Calculated properties

| Crystal | Symmetry | Case | Theory | Remark | Result |
|---|---|---|---|---|---|
| Ta6OsRu | C2/m, monoclinic | - | MACE-MPA-0 (machine-learned potential) | - | shear modulus (Hill average) 87.15 GPa; Young's modulus (Hill average) 235.8 GPa; highest zone-centre vibration of the computed cell 188.5 cm⁻¹; Poisson's ratio (Hill average) 0.353; longitudinal speed of sound in a polycrystal 4.778 km/s; transverse speed of sound in a polycrystal 2.278 km/s |
| Ca2RhN2(001) slab | I4/mmm, tetragonal | thickness t = 18.4 Å | hybrid DFT (HSE06) | - | density of states within about 0.2 eV of the Fermi level 0.503 states/eV per atom |
| TiRuPtAl | P4mm | - | DFT-PBEsol | without LO-TO splitting | highest zone-center phonon 390 cm⁻¹ |
| MgAl2O4 spinel | - | Cu-for-Mg substitution (Cu_Mg), site fraction 1/8 | DFT-PBEsol | - | substitution energy 5.29 eV |